Relaxed structures from a DFT study of these cases:
- (cyclopentadienyl)indium adsorbed on a full inhibitor layer of aniline (bound by aniline → C6H6N* + ½ H2; 2.6 per nm²) on bare Mo(110)
- the reaction [C6H5N]H* + InCp → [C6H5N]In* + CpH (InCp = (cyclopentadienyl)indium) at a full inhibitor layer of aniline (bound by aniline → C6H6N* + ½ H2; 2.6 per nm²) on bare Mo(110)
- the reaction InCp → C5H4In* + H* (by C-H scission; InCp = (cyclopentadienyl)indium) at a full inhibitor layer of aniline (bound by aniline → C6H6N* + ½ H2; 2.6 per nm²) on bare Mo(110)
- (cyclopentadienyl)indium adsorbed on a full inhibitor layer of aniline (bound by aniline → C6H6N* + ½ H2; 2.6 per nm²), less one molecule per cell, on bare Mo(110)
- the reaction InCp → In* + C5H5* (InCp = (cyclopentadienyl)indium) at a full inhibitor layer of aniline (bound by aniline → C6H6N* + ½ H2; 2.6 per nm²), less one molecule per cell, on bare Mo(110)

They can include metastable forms and reference structures, such as a clean host or a free molecule. Learned potentials proposed many of the starting structures, and made any amorphous part.

A slab (C29H29InMo88N4), relaxed in r2SCAN+rVV10 with the first 44 atoms held:
151
Lattice="12.9631 0 0 -6.1003 11.8623 0 0 0 27.5" pbc="T T F"
Mo 6.482 0 6
Mo 9.15 0.539 6
Mo 11.819 1.078 6
Mo 1.525 1.618 6
Mo 4.194 2.157 6
Mo 6.863 2.696 6
Mo 9.532 3.235 6
Mo -0.762 3.774 6
Mo 1.906 4.314 6
Mo 4.575 4.853 6
Mo 7.244 5.392 6
Mo -3.05 5.931 6
Mo -0.381 6.47 6
Mo 2.288 7.01 6
Mo 4.957 7.549 6
Mo 7.625 8.088 6
Mo -2.669 8.627 6
Mo 0 9.166 6
Mo 2.669 9.706 6
Mo 5.338 10.245 6
Mo -4.957 10.784 6
Mo -2.288 11.323 6
Mo 0 0 8.223
Mo 2.669 0.539 8.223
Mo 5.338 1.078 8.223
Mo 8.007 1.618 8.223
Mo 10.676 2.157 8.223
Mo 0.381 2.696 8.223
Mo 3.05 3.235 8.223
Mo 5.719 3.774 8.223
Mo 8.388 4.314 8.223
Mo -1.906 4.853 8.223
Mo 0.763 5.392 8.223
Mo 3.431 5.931 8.223
Mo 6.1 6.47 8.223
Mo 8.769 7.01 8.223
Mo -1.525 7.549 8.223
Mo 1.144 8.088 8.223
Mo 3.813 8.627 8.223
Mo 6.482 9.166 8.223
Mo -3.813 9.706 8.223
Mo -1.144 10.245 8.223
Mo 1.525 10.784 8.223
Mo 4.194 11.323 8.223
Mo 11.821 1.064 10.439
Mo 1.516 1.598 10.378
Mo 6.866 2.68 10.439
Mo 9.536 3.233 10.439
Mo 4.587 4.856 10.429
Mo 2.29 6.996 10.439
Mo 4.947 7.53 10.377
Mo -2.665 8.612 10.439
Mo 0.006 9.164 10.438
Mo -4.944 10.787 10.429
Mo 6.475 0.043 10.463
Mo 9.174 0.539 10.517
Mo 4.186 2.155 10.475
Mo -0.791 3.799 10.458
Mo 1.915 4.309 10.472
Mo 7.232 5.408 10.456
Mo -3.058 5.975 10.463
Mo -0.357 6.47 10.515
Mo 7.618 8.087 10.477
Mo 2.641 9.731 10.458
Mo 5.347 10.24 10.473
Mo -2.299 11.34 10.456
Mo 0.496 2.657 12.546
Mo 8.461 4.296 12.533
Mo 3.929 8.588 12.544
Mo -1.07 10.225 12.532
Mo 2.711 0.548 12.607
Mo 3.029 3.253 12.573
Mo 5.64 3.763 12.628
Mo -1.857 4.834 12.604
Mo 3.438 5.921 12.639
Mo 6.141 6.479 12.61
Mo 6.462 9.184 12.575
Mo -3.889 9.697 12.631
Mo 1.575 10.764 12.605
Mo -6.094 11.853 12.64
Mo 7.982 1.697 12.744
Mo 10.754 2.137 12.712
Mo -1.548 7.626 12.738
Mo 1.224 8.068 12.711
Mo 5.33 1.031 12.796
Mo 0.708 5.445 12.757
Mo 8.762 6.961 12.79
Mo 4.139 11.377 12.758
N 7.354 5.888 14.337
N -2.178 11.828 14.344
N -0.703 4.613 14.394
N 2.732 10.542 14.394
C 7.074 4.47 14.478
C -2.452 10.407 14.484
C -0.638 3.187 14.564
C 2.8 9.116 14.564
C 0.777 1.15 14.721
C 0.681 2.606 14.713
C 8.162 3.522 14.687
C 4.219 7.08 14.713
C 4.121 8.536 14.71
C -1.363 9.462 14.694
C 11.274 0.941 14.797
C 6.557 1.632 14.847
C 5.47 2.604 14.809
C 5.74 4.019 14.79
C 1.752 6.869 14.796
C -2.964 7.567 14.832
C -4.055 8.536 14.797
C -3.786 9.951 14.796
C 12.589 0.314 14.863
C 7.914 2.12 14.94
C 11.148 2.387 14.853
C 3.069 6.243 14.86
C -1.609 8.057 14.935
C 1.624 8.314 14.853
H 9.088 3.955 15.048
H 1.728 0.757 15.066
H 5.171 6.692 15.06
H -0.434 9.892 15.051
H 4.511 2.325 15.238
H 1.455 3.196 15.2
H 5.036 4.699 15.242
H -0.922 5.127 15.248
H 7.957 8.25 15.233
H 4.897 9.125 15.195
H 2.516 11.055 15.249
H 3.936 0.43 15.256
H 10.473 0.377 15.267
H 6.362 0.674 15.319
H 0.952 6.303 15.265
H 7.378 6.343 15.254
H -3.162 6.611 15.308
H -4.495 10.626 15.25
H 10.349 2.829 15.433
H 3.155 5.308 15.406
H 0.825 8.755 15.433
H 6.574 11.242 15.409
H -0.903 7.504 15.544
H 8.622 1.57 15.551
H 6.855 4.018 17.628
H 5.053 6.015 17.596
C 7.074 5.073 17.704
C 6.125 6.124 17.677
C 6.831 7.353 17.742
H 6.389 8.339 17.725
H 9.301 5.11 17.8
C 8.365 5.651 17.784
C 8.216 7.06 17.81
H -3.946 7.783 17.837
In 7.197 6.201 20.059

A slab (C29H29InMo88N4), relaxed in r2SCAN+rVV10 with the first 44 atoms held:
151
Lattice="12.9631 0 0 -6.1003 11.8623 0 0 0 27.5" pbc="T T F"
Mo 6.482 0 6
Mo 9.15 0.539 6
Mo 11.819 1.078 6
Mo 1.525 1.618 6
Mo 4.194 2.157 6
Mo 6.863 2.696 6
Mo 9.532 3.235 6
Mo -0.762 3.774 6
Mo 1.906 4.314 6
Mo 4.575 4.853 6
Mo 7.244 5.392 6
Mo -3.05 5.931 6
Mo -0.381 6.47 6
Mo 2.288 7.01 6
Mo 4.957 7.549 6
Mo 7.625 8.088 6
Mo -2.669 8.627 6
Mo 0 9.166 6
Mo 2.669 9.706 6
Mo 5.338 10.245 6
Mo -4.957 10.784 6
Mo -2.288 11.323 6
Mo 0 0 8.223
Mo 2.669 0.539 8.223
Mo 5.338 1.078 8.223
Mo 8.007 1.618 8.223
Mo 10.676 2.157 8.223
Mo 0.381 2.696 8.223
Mo 3.05 3.235 8.223
Mo 5.719 3.774 8.223
Mo 8.388 4.314 8.223
Mo -1.906 4.853 8.223
Mo 0.763 5.392 8.223
Mo 3.431 5.931 8.223
Mo 6.1 6.47 8.223
Mo 8.769 7.01 8.223
Mo -1.525 7.549 8.223
Mo 1.144 8.088 8.223
Mo 3.813 8.627 8.223
Mo 6.482 9.166 8.223
Mo -3.813 9.706 8.223
Mo -1.144 10.245 8.223
Mo 1.525 10.784 8.223
Mo 4.194 11.323 8.223
Mo 11.823 1.066 10.44
Mo 1.515 1.598 10.376
Mo 6.867 2.681 10.438
Mo 9.538 3.233 10.44
Mo 4.587 4.856 10.429
Mo 2.29 6.997 10.44
Mo 4.946 7.53 10.375
Mo -2.665 8.613 10.438
Mo 0.008 9.164 10.44
Mo -4.945 10.786 10.429
Mo 6.475 0.044 10.462
Mo 9.173 0.539 10.518
Mo 4.187 2.156 10.474
Mo -0.791 3.799 10.459
Mo 1.915 4.307 10.472
Mo 7.233 5.408 10.455
Mo -3.057 5.976 10.461
Mo -0.358 6.47 10.516
Mo 7.619 8.087 10.476
Mo 2.641 9.731 10.459
Mo 5.347 10.239 10.473
Mo -2.298 11.34 10.456
Mo 0.499 2.654 12.548
Mo 8.464 4.295 12.532
Mo 3.932 8.585 12.547
Mo -1.066 10.223 12.531
Mo 2.709 0.553 12.609
Mo 3.028 3.251 12.572
Mo 5.638 3.763 12.629
Mo -1.856 4.833 12.605
Mo 3.438 5.919 12.639
Mo 6.139 6.482 12.612
Mo 6.462 9.182 12.574
Mo -3.89 9.697 12.63
Mo 1.576 10.763 12.606
Mo -6.094 11.851 12.641
Mo 7.984 1.696 12.743
Mo 10.755 2.133 12.714
Mo -1.547 7.627 12.738
Mo 1.224 8.063 12.715
Mo 5.331 1.031 12.794
Mo 0.709 5.443 12.759
Mo 8.762 6.96 12.787
Mo 4.141 11.375 12.759
N 7.358 5.878 14.331
N -2.175 11.816 14.338
N -0.705 4.609 14.396
N 2.731 10.538 14.396
C 7.076 4.459 14.475
C -2.452 10.395 14.48
C -0.637 3.182 14.565
C 2.8 9.112 14.566
C 0.783 1.148 14.719
C 0.684 2.603 14.713
C 8.164 3.51 14.683
C 4.223 7.077 14.71
C 4.122 8.533 14.712
C -1.363 9.448 14.689
C 11.281 0.933 14.796
C 6.558 1.624 14.847
C 5.47 2.596 14.807
C 5.742 4.011 14.789
C 1.757 6.861 14.795
C -2.967 7.558 14.83
C -4.057 8.529 14.793
C -3.787 9.944 14.793
C 12.598 0.309 14.862
C 7.915 2.11 14.942
C 11.15 2.379 14.853
C 3.075 6.238 14.858
C -1.612 8.046 14.937
C 1.625 8.307 14.853
H 9.092 3.941 15.042
H -0.432 9.876 15.044
H 1.737 0.756 15.06
H 5.177 6.689 15.055
H 4.512 2.318 15.238
H 1.456 3.195 15.202
H 5.043 4.691 15.248
H 7.395 6.33 15.249
H 7.954 8.244 15.23
H 4.897 9.122 15.198
H 3.959 0.415 15.251
H 10.481 0.367 15.266
H 6.363 0.665 15.317
H -0.926 5.121 15.25
H 0.958 6.293 15.264
H -3.167 6.601 15.301
H -4.492 10.62 15.251
H 2.511 11.05 15.25
H 10.353 2.818 15.437
H 3.164 5.302 15.402
H 0.828 8.744 15.44
H 6.585 11.236 15.405
H -0.906 7.491 15.545
H 8.624 1.559 15.55
H 6.912 4.052 17.628
H 5.081 6.023 17.587
C 7.116 5.111 17.7
C 6.152 6.148 17.668
C 6.838 7.388 17.73
H 6.382 8.367 17.707
H 9.341 5.183 17.798
C 8.397 5.709 17.779
C 8.227 7.115 17.801
H -3.945 7.851 17.827
In 7.219 6.251 20.052

A slab (C29H29InMo88N4), relaxed in r2SCAN+rVV10 with the first 44 atoms held:
151
Lattice="12.9631 0 0 -6.1003 11.8623 0 0 0 27.5" pbc="T T F"
Mo 6.482 0 6
Mo 9.15 0.539 6
Mo 11.819 1.078 6
Mo 1.525 1.618 6
Mo 4.194 2.157 6
Mo 6.863 2.696 6
Mo 9.532 3.235 6
Mo -0.762 3.774 6
Mo 1.906 4.314 6
Mo 4.575 4.853 6
Mo 7.244 5.392 6
Mo -3.05 5.931 6
Mo -0.381 6.47 6
Mo 2.288 7.01 6
Mo 4.957 7.549 6
Mo 7.625 8.088 6
Mo -2.669 8.627 6
Mo 0 9.166 6
Mo 2.669 9.706 6
Mo 5.338 10.245 6
Mo -4.957 10.784 6
Mo -2.288 11.323 6
Mo 0 0 8.223
Mo 2.669 0.539 8.223
Mo 5.338 1.078 8.223
Mo 8.007 1.618 8.223
Mo 10.676 2.157 8.223
Mo 0.381 2.696 8.223
Mo 3.05 3.235 8.223
Mo 5.719 3.774 8.223
Mo 8.388 4.314 8.223
Mo -1.906 4.853 8.223
Mo 0.763 5.392 8.223
Mo 3.431 5.931 8.223
Mo 6.1 6.47 8.223
Mo 8.769 7.01 8.223
Mo -1.525 7.549 8.223
Mo 1.144 8.088 8.223
Mo 3.813 8.627 8.223
Mo 6.482 9.166 8.223
Mo -3.813 9.706 8.223
Mo -1.144 10.245 8.223
Mo 1.525 10.784 8.223
Mo 4.194 11.323 8.223
Mo 11.827 1.058 10.45
Mo 1.524 1.595 10.385
Mo 6.867 2.678 10.446
Mo 9.551 3.219 10.428
Mo 4.579 4.865 10.421
Mo 9.885 5.936 10.449
Mo 2.284 7.005 10.447
Mo 4.946 7.54 10.387
Mo 0.006 9.179 10.444
Mo -4.938 10.777 10.429
Mo 6.463 0.019 10.455
Mo 9.182 0.527 10.491
Mo 4.195 2.16 10.487
Mo -0.787 3.802 10.466
Mo 1.913 4.317 10.47
Mo 7.224 5.398 10.459
Mo -0.372 6.47 10.513
Mo 7.619 8.086 10.462
Mo -2.661 8.603 10.455
Mo 2.645 9.734 10.461
Mo 5.349 10.245 10.47
Mo -2.276 11.334 10.487
Mo 0.501 2.659 12.53
Mo 2.708 0.528 12.623
Mo 7.953 1.668 12.638
Mo 3.018 3.293 12.565
Mo 5.659 3.819 12.644
Mo 8.465 4.26 12.59
Mo 3.416 5.962 12.624
Mo 6.127 6.494 12.589
Mo -1.602 7.556 12.616
Mo 3.926 8.611 12.561
Mo 6.492 9.196 12.587
Mo -3.854 9.628 12.595
Mo -1.104 10.225 12.586
Mo 1.553 10.795 12.614
Mo 10.763 2.134 12.7
Mo -1.863 4.851 12.651
Mo 8.719 6.954 12.707
Mo 1.183 8.103 12.683
Mo -6.066 11.828 12.653
Mo 5.325 1.123 12.79
Mo 0.72 5.48 12.788
Mo 4.14 11.391 12.768
N 3.942 0.312 14.399
N -0.61 4.616 14.401
N 7.339 6.177 14.355
N 2.712 10.634 14.399
C -2.458 9.725 14.472
H -3.636 9.89 14.461
C -0.564 3.192 14.575
C 7.136 4.763 14.566
C 2.71 9.213 14.58
C 0.728 2.558 14.716
C 3.995 8.577 14.736
C 11.241 1.004 14.835
C 0.754 1.097 14.763
C 6.769 1.901 14.797
C 11.19 2.448 14.85
C 8.097 2.479 14.819
C 5.627 2.803 14.83
C 8.279 3.926 14.801
C 5.817 4.225 14.812
C 4.023 7.122 14.752
H -2.563 7.563 14.836
C 1.504 8.473 14.845
C 12.528 0.324 14.887
C 2.831 6.343 14.875
C 1.544 7.032 14.851
C -1.821 10.931 14.981
H 1.666 0.641 15.133
H 3.883 1.009 15.138
H 4.949 6.692 15.112
C -2.062 8.494 15.141
H 1.532 3.124 15.183
H 5.046 4.85 15.237
H 7.224 6.739 15.199
H 0.651 8.999 15.243
H 4.783 9.138 15.229
H 2.445 11.155 15.235
H 10.421 0.484 15.322
H 6.67 0.94 15.29
H 8.837 1.888 15.343
H 4.719 2.486 15.329
H 9.135 4.39 15.281
H -0.831 5.123 15.258
H 0.714 6.537 15.341
H 10.4 2.968 15.37
H 2.885 5.391 15.393
H 6.487 11.236 15.405
H 7.195 8.902 15.488
C -1.086 10.882 16.179
C -1.325 8.49 16.311
C 7.248 8.916 16.573
H -0.727 11.817 16.602
H -1.105 7.55 16.807
C -0.866 9.693 16.859
H -3.895 10.161 16.924
H 5.465 7.736 17.227
C -4.722 9.591 17.325
C 6.347 8.303 17.485
In 8.661 7.055 17.738
H -0.318 9.696 17.793
C 7.957 9.393 18.697
C 6.788 8.598 18.795
H -4.442 9.798 19.525
H 6.308 8.286 19.71

A slab (C24H24Mo88N4), relaxed in r2SCAN+rVV10 with the first 44 atoms held:
140
Lattice="12.9631 0 0 -6.1003 11.8623 0 0 0 22.5" pbc="T T F"
Mo 6.482 0 6
Mo 9.15 0.539 6
Mo 11.819 1.078 6
Mo 1.525 1.618 6
Mo 4.194 2.157 6
Mo 6.863 2.696 6
Mo 9.532 3.235 6
Mo -0.762 3.774 6
Mo 1.906 4.314 6
Mo 4.575 4.853 6
Mo 7.244 5.392 6
Mo -3.05 5.931 6
Mo -0.381 6.47 6
Mo 2.288 7.01 6
Mo 4.957 7.549 6
Mo 7.625 8.088 6
Mo -2.669 8.627 6
Mo 0 9.166 6
Mo 2.669 9.706 6
Mo 5.338 10.245 6
Mo -4.957 10.784 6
Mo -2.288 11.323 6
Mo 0 0 8.223
Mo 2.669 0.539 8.223
Mo 5.338 1.078 8.223
Mo 8.007 1.618 8.223
Mo 10.676 2.157 8.223
Mo 0.381 2.696 8.223
Mo 3.05 3.235 8.223
Mo 5.719 3.774 8.223
Mo 8.388 4.314 8.223
Mo -1.906 4.853 8.223
Mo 0.763 5.392 8.223
Mo 3.431 5.931 8.223
Mo 6.1 6.47 8.223
Mo 8.769 7.01 8.223
Mo -1.525 7.549 8.223
Mo 1.144 8.088 8.223
Mo 3.813 8.627 8.223
Mo 6.482 9.166 8.223
Mo -3.813 9.706 8.223
Mo -1.144 10.245 8.223
Mo 1.525 10.784 8.223
Mo 4.194 11.323 8.223
Mo 1.504 1.628 10.404
Mo 6.863 2.678 10.444
Mo 4.597 4.85 10.435
Mo 2.3 6.996 10.416
Mo 4.953 7.521 10.381
Mo -2.669 8.61 10.444
Mo 0 9.164 10.431
Mo -4.955 10.799 10.44
Mo -2.304 11.345 10.449
Mo 6.469 0.04 10.462
Mo 9.144 0.521 10.474
Mo 11.814 1.075 10.468
Mo 4.177 2.154 10.49
Mo 9.55 3.235 10.451
Mo -0.758 3.801 10.459
Mo 1.913 4.308 10.483
Mo 7.241 5.402 10.461
Mo -3.051 5.965 10.473
Mo -0.374 6.462 10.505
Mo 7.623 8.08 10.472
Mo 2.635 9.729 10.452
Mo 5.334 10.231 10.457
Mo 10.685 2.103 12.533
Mo 8.458 4.309 12.537
Mo 3.932 8.584 12.524
Mo -1.065 10.223 12.52
Mo 6.842 11.844 12.539
Mo 2.683 0.547 12.629
Mo 0.424 2.691 12.639
Mo 2.999 3.219 12.58
Mo 5.653 3.743 12.646
Mo 0.758 5.456 12.626
Mo 3.467 5.918 12.643
Mo 6.15 6.47 12.621
Mo 6.468 9.189 12.579
Mo -3.888 9.724 12.627
Mo 1.567 10.754 12.602
Mo 7.988 1.665 12.73
Mo -1.809 4.804 12.741
Mo -1.554 7.597 12.74
Mo 1.227 8.072 12.688
Mo 4.155 11.348 12.73
Mo 5.309 1.028 12.813
Mo 8.774 6.966 12.776
N 7.436 5.829 14.324
N 3.869 0.04 14.372
H -0.423 2.164 14.447
N 2.773 10.529 14.369
C 7.172 4.402 14.476
C 2.821 9.098 14.549
C -2.484 10.482 14.51
C 8.259 3.43 14.687
C 1.768 6.848 14.743
C 4.135 8.511 14.705
C -1.391 9.542 14.705
C 5.524 2.575 14.822
C 5.829 3.982 14.805
N -1.423 4.676 14.788
C 4.235 7.061 14.751
C -2.996 7.646 14.827
C 1.633 8.297 14.82
C -4.088 8.614 14.811
C -3.819 10.024 14.808
C 6.596 1.585 14.852
C 7.959 2.044 14.942
C 3.084 6.229 14.858
C -1.633 8.13 14.924
H 9.227 3.79 15.027
C 0.16 2.852 15.13
H 5.183 6.671 15.11
H -0.46 9.967 15.066
H 0.955 6.271 15.18
H 7.523 6.283 15.237
H 7.915 8.318 15.224
H 4.919 9.118 15.152
H -4.554 10.719 15.194
H 2.609 11.055 15.226
H 3.818 0.52 15.272
H 6.384 0.625 15.312
H 4.572 2.325 15.28
H 5.154 4.673 15.287
H -1.828 5.437 15.327
H -3.206 6.706 15.328
H 3.151 5.275 15.37
H 0.834 8.733 15.404
H 8.682 1.46 15.498
H -0.936 7.578 15.546
H 1.571 1.313 15.576
C -0.466 4.053 15.551
C 1.165 2.264 15.906
C -0.026 4.612 16.771
C 1.623 2.866 17.065
H -0.493 5.53 17.12
C 1.004 4.045 17.496
H 2.413 2.412 17.651
H 1.328 4.52 18.415

A slab (C29H29InMo88N4), relaxed in r2SCAN+rVV10 with the first 44 atoms held:
151
Lattice="12.9631 0 0 -6.1003 11.8623 0 0 0 27.5" pbc="T T F"
Mo 6.482 0 6
Mo 9.15 0.539 6
Mo 11.819 1.078 6
Mo 1.525 1.618 6
Mo 4.194 2.157 6
Mo 6.863 2.696 6
Mo 9.532 3.235 6
Mo -0.762 3.774 6
Mo 1.906 4.314 6
Mo 4.575 4.853 6
Mo 7.244 5.392 6
Mo -3.05 5.931 6
Mo -0.381 6.47 6
Mo 2.288 7.01 6
Mo 4.957 7.549 6
Mo 7.625 8.088 6
Mo -2.669 8.627 6
Mo 0 9.166 6
Mo 2.669 9.706 6
Mo 5.338 10.245 6
Mo -4.957 10.784 6
Mo -2.288 11.323 6
Mo 0 0 8.223
Mo 2.669 0.539 8.223
Mo 5.338 1.078 8.223
Mo 8.007 1.618 8.223
Mo 10.676 2.157 8.223
Mo 0.381 2.696 8.223
Mo 3.05 3.235 8.223
Mo 5.719 3.774 8.223
Mo 8.388 4.314 8.223
Mo -1.906 4.853 8.223
Mo 0.763 5.392 8.223
Mo 3.431 5.931 8.223
Mo 6.1 6.47 8.223
Mo 8.769 7.01 8.223
Mo -1.525 7.549 8.223
Mo 1.144 8.088 8.223
Mo 3.813 8.627 8.223
Mo 6.482 9.166 8.223
Mo -3.813 9.706 8.223
Mo -1.144 10.245 8.223
Mo 1.525 10.784 8.223
Mo 4.194 11.323 8.223
Mo 1.498 1.62 10.419
Mo 6.862 2.679 10.44
Mo 9.542 3.223 10.446
Mo 4.6 4.855 10.436
Mo 2.296 6.994 10.428
Mo 4.952 7.525 10.378
Mo -2.669 8.61 10.435
Mo 0 9.166 10.422
Mo -4.954 10.8 10.441
Mo -2.314 11.348 10.445
Mo 6.464 0.046 10.452
Mo 9.136 0.518 10.472
Mo 11.797 1.056 10.479
Mo 4.178 2.163 10.49
Mo -0.764 3.8 10.456
Mo 1.935 4.326 10.466
Mo 7.241 5.4 10.468
Mo -3.049 5.96 10.482
Mo -0.364 6.463 10.525
Mo 7.624 8.077 10.471
Mo 2.643 9.735 10.453
Mo 5.341 10.236 10.469
Mo 0.484 2.713 12.549
Mo 8.47 4.288 12.55
Mo 3.932 8.589 12.549
Mo 6.48 9.149 12.541
Mo -1.077 10.23 12.505
Mo 2.686 0.541 12.624
Mo 10.676 2.129 12.553
Mo 3.021 3.244 12.585
Mo 5.669 3.76 12.64
Mo 3.455 5.922 12.624
Mo 6.152 6.472 12.638
Mo -3.882 9.715 12.619
Mo 1.542 10.761 12.591
Mo 6.849 11.832 12.641
Mo 7.983 1.656 12.719
Mo -1.806 4.761 12.678
Mo 0.702 5.478 12.716
Mo -1.55 7.641 12.732
Mo 1.224 8.084 12.687
Mo 5.299 1.039 12.8
Mo 8.782 6.955 12.785
Mo 4.134 11.302 12.865
H -0.649 1.606 13.441
N 7.428 5.836 14.339
N 3.902 0.015 14.353
N 2.645 10.511 14.381
H 0.393 2.398 14.511
C 7.152 4.411 14.486
C -2.443 10.453 14.475
N -0.856 4.9 14.608
C 2.743 9.09 14.552
C 11.296 0.058 14.698
C 8.227 3.432 14.705
C 1.732 6.846 14.733
C 4.188 7.067 14.718
C 4.065 8.517 14.714
C -1.35 9.513 14.677
C 6.55 1.595 14.838
C 5.488 2.591 14.809
C 5.804 3.997 14.801
C 3.047 6.218 14.83
C -2.959 7.617 14.832
C 1.581 8.283 14.825
C -4.046 8.59 14.816
C -3.767 9.997 14.798
C 7.914 2.042 14.935
C -1.599 8.11 14.928
H -0.417 9.941 15.029
H 9.182 3.797 15.08
H -1.244 5.722 15.061
H 5.144 6.69 15.074
H 6.561 10.182 15.069
C 0.8 3.186 15.174
H 0.937 6.297 15.207
H 7.96 8.3 15.242
H 4.832 9.107 15.198
H -4.466 10.713 15.197
H 2.452 11.033 15.238
H 3.889 0.472 15.267
H 6.336 0.635 15.296
H 10.482 2.061 15.347
H 4.531 2.345 15.257
H 5.124 4.69 15.275
H 7.506 6.289 15.253
H -3.154 6.669 15.328
H 3.117 5.281 15.374
H 0.779 8.706 15.411
C 6.242 11.179 15.351
C 11.136 1.221 15.546
H 8.607 1.442 15.511
C 0.001 4.3 15.513
H -0.905 7.589 15.58
H 2.346 1.844 15.734
C 1.814 2.745 16.02
C 12.81 0.007 16.514
C 12.067 1.198 16.613
C 0.206 4.859 16.791
H -0.42 5.689 17.105
In 4.31 11.155 17.144
C 2.063 3.373 17.234
H -5.468 11.545 17.184
H -0.772 1.965 17.365
C 1.219 4.411 17.627
H 2.857 3.028 17.885
H 1.357 4.888 18.59

A slab (C29H29InMo88N4), relaxed in r2SCAN+rVV10 with the first 44 atoms held:
151
Lattice="12.9631 0 0 -6.1003 11.8623 0 0 0 27.5" pbc="T T F"
Mo 6.482 0 6
Mo 9.15 0.539 6
Mo 11.819 1.078 6
Mo 1.525 1.618 6
Mo 4.194 2.157 6
Mo 6.863 2.696 6
Mo 9.532 3.235 6
Mo -0.762 3.774 6
Mo 1.906 4.314 6
Mo 4.575 4.853 6
Mo 7.244 5.392 6
Mo -3.05 5.931 6
Mo -0.381 6.47 6
Mo 2.288 7.01 6
Mo 4.957 7.549 6
Mo 7.625 8.088 6
Mo -2.669 8.627 6
Mo 0 9.166 6
Mo 2.669 9.706 6
Mo 5.338 10.245 6
Mo -4.957 10.784 6
Mo -2.288 11.323 6
Mo 0 0 8.223
Mo 2.669 0.539 8.223
Mo 5.338 1.078 8.223
Mo 8.007 1.618 8.223
Mo 10.676 2.157 8.223
Mo 0.381 2.696 8.223
Mo 3.05 3.235 8.223
Mo 5.719 3.774 8.223
Mo 8.388 4.314 8.223
Mo -1.906 4.853 8.223
Mo 0.763 5.392 8.223
Mo 3.431 5.931 8.223
Mo 6.1 6.47 8.223
Mo 8.769 7.01 8.223
Mo -1.525 7.549 8.223
Mo 1.144 8.088 8.223
Mo 3.813 8.627 8.223
Mo 6.482 9.166 8.223
Mo -3.813 9.706 8.223
Mo -1.144 10.245 8.223
Mo 1.525 10.784 8.223
Mo 4.194 11.323 8.223
Mo 1.497 1.613 10.408
Mo 6.858 2.677 10.443
Mo 9.536 3.213 10.433
Mo 4.594 4.859 10.425
Mo 2.293 6.998 10.433
Mo 4.958 7.529 10.376
Mo -2.668 8.61 10.441
Mo -0.003 9.157 10.431
Mo 2.636 9.728 10.445
Mo -4.948 10.807 10.434
Mo -2.299 11.339 10.444
Mo 6.463 0.041 10.456
Mo 9.148 0.528 10.488
Mo 11.811 1.07 10.496
Mo 4.18 2.157 10.479
Mo -0.757 3.799 10.464
Mo 1.911 4.314 10.483
Mo 7.24 5.402 10.469
Mo -3.031 5.952 10.484
Mo -0.344 6.492 10.472
Mo 7.631 8.078 10.471
Mo 5.346 10.244 10.459
Mo -1.897 4.872 12.515
Mo 3.942 8.602 12.542
Mo 6.487 9.177 12.532
Mo -1.094 10.234 12.526
Mo -0.012 0.039 12.642
Mo 2.694 0.559 12.628
Mo 10.721 2.126 12.608
Mo 3.039 3.254 12.551
Mo 5.656 3.761 12.64
Mo 8.442 4.291 12.563
Mo 3.473 5.94 12.64
Mo 6.157 6.471 12.625
Mo -3.873 9.701 12.628
Mo 1.533 10.757 12.582
Mo 7.977 1.684 12.716
Mo 0.392 2.776 12.672
Mo 0.797 5.417 12.735
Mo -1.537 7.575 12.733
Mo 1.231 8.067 12.692
Mo 5.298 1.04 12.811
Mo 8.782 6.981 12.803
Mo 4.115 11.347 12.797
H 1.136 1.187 13.651
N 3.88 0.049 14.379
N 7.411 5.866 14.354
N 2.658 10.558 14.371
C 11.283 0.378 14.47
N 0.33 4.005 14.469
C 7.139 4.444 14.509
C 2.758 9.139 14.542
C -2.443 10.486 14.529
C 8.217 3.482 14.731
H -0.646 4.188 14.706
C 4.212 7.132 14.728
C 4.09 8.581 14.705
C -1.343 9.578 14.732
C 6.585 1.61 14.833
C 5.511 2.591 14.792
C 5.791 4.005 14.799
C 1.753 6.89 14.772
C 1.6 8.326 14.831
C -4.02 8.581 14.815
C -3.771 9.999 14.794
C 7.938 2.08 14.934
C 3.075 6.283 14.855
C -2.909 7.638 14.851
C -1.561 8.158 14.923
H 6.507 10.48 14.937
H 2.492 2.538 14.999
H 10.433 2.374 15.128
H 9.159 3.873 15.107
H 5.168 6.753 15.082
H -0.413 10.023 15.07
C 6.263 11.519 15.126
H 4.561 2.317 15.224
H 0.947 6.329 15.223
H 7.994 8.279 15.25
H 4.845 9.183 15.201
H -4.495 10.698 15.18
H 2.408 11.072 15.218
H 3.766 0.534 15.272
H 6.376 0.65 15.296
C 11.164 1.588 15.269
H 5.096 4.679 15.28
H 7.472 6.329 15.265
H -3.076 6.686 15.344
H 3.17 5.346 15.39
H 0.791 8.761 15.398
H 8.645 1.488 15.504
H -0.846 7.599 15.514
C 1.023 3.93 15.689
C 2.17 3.148 15.845
C -0.09 0.411 16.229
C -0.821 1.603 16.297
H -0.359 5.223 16.708
C 0.547 4.63 16.808
H 0.708 0.117 16.898
H -0.685 2.382 17.032
In 4.386 11.558 16.957
C 2.828 3.089 17.068
H 3.714 2.472 17.175
C 1.203 4.567 18.027
C 2.356 3.801 18.165
H 0.814 5.123 18.873
H 2.873 3.751 19.115
